Calculated properties

[HSE06+D3] PtRuP8F24 (space group R3m, rhombohedral): volume = 16.0 Å^3/atom